Calculated properties

* Cu substituting for Co at the Σ9 (221)[1-10] symmetric tilt grain boundary in fluorite CoSi₂, on the Co site under the strongest compression, 1 solute/1.27 nm²: r2SCAN (remark: not checked against measurements) segregation energy from a substitutional site in bulk CoSi2 (negative if bound) 0.22 eV
* O diffusion along the coincidence interface of Mo(110) with Ru(0001), matched at 15:16 surface cells, rotated by 24.7°, Ru strained by 3% and 0.9%: PBEsol (remark: the same calculation in r2SCAN missed its lab check; an idealized interface; the path in the bulk is nearly flat, and its top is unsure) activation energy in the easiest direction minus the bulk's 0.80 eV, activation energy in the easiest direction minus the bulk's, plus the segregation energy -0.23 eV
* single Mg adatom at an A step (with a square microfacet) of Zn(0001): RPBE (remark: the same calculation in r2SCAN+rVV10 missed its lab check on metal adatoms) adsorption energy at the step's foot, from the free atom (negative if bound) -1.163 eV
* zircon (ZrSiO₄), Be_Si defect: HSE06 lowest stable charge -2 e
* Ta (space group Im-3m), substitutional Zn (Ta site) at the 1/2⟨111⟩ dislocation of edge character, b = 1/2⟨111⟩, ξ ∥ ⟨112⟩, (110) glide plane, defect repeated periodically every 8.0 Å along the line: r2SCAN on PBEsol geometries (remark: this method missed its lab check) binding energy to the dislocation (positive if they attract) 0.62 eV
* reactant complex of the gas-phase ligand exchange WH2Cp2 + Al(C2H5)3 → WH(C2H5)Cp2 + AlH(C2H5)2, multiplicity = 1: ωB97X-D3(BJ) W-H distance (bond that the reaction breaks) 1.70 Å, W-H Mayer bond order (bond that the reaction breaks) 0.75, Al-C distance (bond that the reaction breaks) 1.99 Å, Al-C Mayer bond order (bond that the reaction breaks) 1.00, W-C distance (bond that the reaction forms) 4.05 Å, W-C Mayer bond order (bond that the reaction forms) 0.00
* AlP (F-43m) with Mg on 1.56% of the Al sites (3.8×10²⁰ cm⁻³), periodic array of neutral dopants, at the undoped r2SCAN lattice: r2SCAN (remark: not checked against measurements) change from spin-orbit coupling in the Fermi level's depth in the band (undoped host with as many holes in rigid bands) 0.019 eV
* single interstitial Li atom in a-HfAl₂O₅, defect charge +1, ensemble average over cells: r2SCAN (remark: not checked against measurements; a learned potential made the glass) barrier to migrate 10 Å from its lowest site 1.85 eV
* amorphous GaZnO_x (Ga/Zn = 5/1), O atom (bonded to 3 Ga and 1 Zn; 3.32 Å from the defect) at an O vacancy (charge +2; the missing O was bonded to 3 Ga; nearest metals Ga at 2.2 Å, Ga at 2.5 Å, Ga at 2.6 Å, Ga at 3.1 Å and Zn at 3.1 Å): LAK on r2SCAN geometries (remark: such values missed their lab check; a learned potential made the glass) quadrupole coupling C_Q of ¹⁷O 2.74 MHz
* cubic Y₂O₃ (space group Ia-3), Hf_Y–Hf_Y pair, charge -1, spin 1/2, on the Y site with 6 O at a mean 2.28 Å and the Y site with 6 O at a mean 2.28 Å, about C1 symmetry, nucleus: Y with 6 O at 2.28 to 2.36 Å, 3.84 Å from the atom with the most spin: PBEsol on HSE06 geometries (remark: hardly checked against measurements for such a metal; the orbital term is left out, and may be large; the isotropic part lacks core polarization) isotropic ⁸⁹Y hyperfine coupling a -33.0 MHz, axial ⁸⁹Y hyperfine coupling b (A∥ = a + 2b) -1.57 MHz
* β-Si₃N₄, Tc_Si defect, charge +2, spin 1/2, about Cs symmetry, nucleus: Tc with 4 N at 1.82 to 1.85 Å, part of the defect and with the most spin: DD-PBE0 on HSE06 geometries (remark: transition-metal guests' couplings missed their lab check; the orbital term is left out, and may be large) isotropic ⁹⁹Tc hyperfine coupling a -268 MHz, axial ⁹⁹Tc hyperfine coupling b (A∥ = a + 2b) 107 MHz
* MgO, Hᵢ–Ga_Mg pair, charge -1, spin 1/2, about C3v symmetry, nucleus: O with 5 Mg at 2.01 to 2.11 Å and 1 Ga at 2.28 Å, 2.28 Å from the atom with the most spin, mean of 3 alike: HSE06 (remark: this charge is never the stable one) principal ¹⁷O hyperfine value (smallest in size) -120 MHz, principal ¹⁷O hyperfine value (middle in size) -120 MHz, principal ¹⁷O hyperfine value (largest in size) -161 MHz, core-polarization part of the isotropic ¹⁷O hyperfine coupling 8.94 MHz
* α-Al₂O₃, Au_Al defect, charge -1, spin 1/2, about C1 symmetry, nucleus: Au with 6 O at 2.05 to 2.42 Å, part of the defect and with the most spin: DD-PBE0 on HSE06 geometries net spin on the atom (in its Voronoi cell) 0.593 electrons
* GaAs(100)-(2×2), ending in As-S pairs, recoil ejection of S from the surface, S launched straight out along the surface normal, E_recoil = 7.263 eV, 2×S-Ga + 1×S-As bonds, 0.35 Å under the highest atom, A = 1.28 nm², T = 0 K, one run: r2SCAN molecular dynamics magnetic moment within the S's atomic spheres (at 8.2 fs) 0.00 μB, magnetic moment within the S's atomic spheres (at 17.11 fs) 0.00 μB, magnetic moment within the S's atomic spheres (at 25.59 fs) 0.00 μB, magnetic moment within the S's atomic spheres (at 37.97 fs) 0.06 μB, magnetic moment within the S's atomic spheres (at 53.56 fs) 0.87 μB, magnetic moment within the S's atomic spheres (at 71.24 fs) 0.96 μB
* Ir (space group Fm-3m), (111) cleavage with Fe replacing Ir atoms at the fracture plane, 3.91 Fe atoms/nm² (1 per 4 primitive surface cells), charge-neutral supercell, cleaved between atomic layers 2.22 Å apart: r2SCAN largest atomic magnetic moment (rigidly separated, far apart) 3.38 μB
* perovskite (SrZrO₃)_8 cell with 1 O missing and In occupying 2 of the Zr positions, lowest in energy of the configurations tested, no applied stress, space group Pm, referred to pseudocubic axes a ≤ b ≤ c: LDA (remark: not checked against measurements; includes local shifts around the defects) mean polar displacement of Zr along a 0.000 Å, mean polar displacement of Zr along b 0.023 Å, mean polar displacement of Zr along c 0.024 Å, ionic polarization from formal charges 3.0 μC/cm²
* heavily B-doped diamond (Fd-3m, doping concentration 1.4 × 10²¹ cm⁻³, 0.781% of C lattice sites), neutral dopants in a periodic supercell, undoped r2SCAN lattice parameters, without SOC: LAK on r2SCAN geometries (remark: not checked against measurements) Fermi level below the valence band edge (undoped host with as many holes in jellium) 0.345 eV
* AlN, Va_Al–Ga_Al pair, charge -2, spin 1/2, about Cs symmetry, nucleus: Ga with 4 N at 1.91 to 1.95 Å, part of the defect, 1.92 Å from the atom with the most spin: HSE06 (remark: the isotropic part lacks core polarization) isotropic ⁶⁹Ga hyperfine coupling a -92.1 MHz, axial ⁶⁹Ga hyperfine coupling b (A∥ = a + 2b) 3.24 MHz
* Si2H6 adsorbed on Si-terminated NiSi2(111) precovered with 15.6 Ni per nm², 1.15 nm² cell: rev-vdW-DF2 (remark: the surface itself rearranges; an adsorbate has partly split) net Bader charge on the adsorbate 0.24 e, work function change on adsorption -0.15 eV, highest harmonic wavenumber of the adsorbate 2114 cm-1
* reaction AlH(N(CH3)2)* → Al(N(CH3)2)* + H* on Al/Cu-terminated η2-CuAl(001) (axes b < c < a): rev-vdW-DF2 Al-H distance in the transition state (breaking bond) 2.58 Å, magnitude of the transition state's imaginary frequency (rigid slab) 425 cm-1, net Bader charge on the adsorbate in the transition state -0.49 e, zero-point correction to the forward barrier -0.05 eV
* ordered Hf₀.₅Zr₀.₅O₂ (space group P-1), Mn_Hf defect, alloy with an ordered atomic arrangement: r2SCAN distance from the Mn atom to its nearest neighbour, O (charge +2) 1.78 Å, displacement of the Mn atom from the lattice site (charge +2) 0.28 Å, distance from the Mn atom to its nearest neighbour, O (charge +1) 1.85 Å, displacement of the Mn atom from the lattice site (charge +1) 0.31 Å, distance from the Mn atom to its nearest neighbour, O (charge -2) 2.07 Å, displacement of the Mn atom from the lattice site (charge -2) 0.08 Å
* 4H-SiC, O_C–Ge_Si pair, 4H polytype, charge +1, spin 1/2, on the hexagonal site of C and the quasi-cubic site of Si, about Cs symmetry, nucleus: Ge with 3 C at 1.93 Å, part of the defect and with the most spin: HSE06 (remark: the isotropic part lacks core polarization) principal ⁷³Ge hyperfine value (smallest in size) -172 MHz, principal ⁷³Ge hyperfine value (middle in size) -172 MHz, principal ⁷³Ge hyperfine value (largest in size) -252 MHz
* electron-attachment-induced PF₃ loss from gas-phase Fe(CO)₄(PF₃) giving Fe(CO)₄⁻: PBE0-D3(BJ)//ωB97X-D3(BJ) (remark: not checked against measurements; the double hybrid and the other functionals disagree) thermochemical threshold energy at 0 K -0.64 eV
* HfSiO₄ (space group I4₁/amd), Si_Hf–Si_Hf pair, charge -1, spin 1/2, about C1 symmetry, nucleus: O with 2 Si at 1.64 to 2.07 Å and 1 Hf at 2.18 Å, 2.07 Å from the atom with the most spin: HSE06 (remark: this charge is never the stable one) net p spin on the atom (in its PAW sphere) 0.049 electrons